Q: What does HSE06 ΔSCF on r²SCAN geometries give for an O atom (neighbours Ga at 1.82 Å (which has 4 O), Zn at 1.94 Å (4 O), In at 2.13 Å (5 O); 2.5 Å from the defect) at interstitial H (charge -1; as H on metal; nearest metals Zn at 1.7 Å, In at 1.9 Å, Zn at 2.5 Å, Ga at 3.0 Å and In at 3.1 Å) in non-crystalline In–Ga–Zn oxide with [In]:[Ga]:[Zn] = 3:1:1 (remark: not checked against measurements; a learned potential made the glass; usually not the lowest form at this charge; without the cell's charged background, about 0.2 eV higher per unit of positive charge)?
A: The O 1s core-level binding energy shift relative to the O average in the defect-free film is -0.23 eV.